First-principles data

Rb2KCdBr5 [I4/mcm, tetragonal]; r²SCAN+rVV10; electrons per atom (filled shells, Rb 4p): 6.0; band centre from the valence band top (filled shells, Rb 4p): -9.53 eV; electrons per atom (filled shells, K 3p): 6.0; band centre from the valence band top (filled shells, K 3p): -12.75 eV; electrons per atom (filled shells, Cd 4d): 10; band centre from the valence band top (filled shells, Cd 4d): -7.62 eV
Ni2Pd3 [C2/c, monoclinic]; DFT-r2SCAN; electrons per atom (filled shells, Ni 3d): 8.7; band centre from the Fermi level (filled shells, Ni 3d): -2.06 eV; electrons per atom (filled shells, Pd 4d): 9.3; band centre from the Fermi level (filled shells, Pd 4d): -3.01 eV